DFT results

| Crystal | Symmetry | System | Functional | Defect formation energy E$_{form}$ of a closely spaced antisite pair [eV] |
|---|---|---|---|---|
| orthorhombic Sr$_3$MgGeN$_4$ | #52 | pair of Ge_Mg and Mg_Ge antisite defects, charge: 0 | DFT-r2SCAN | 1.04 |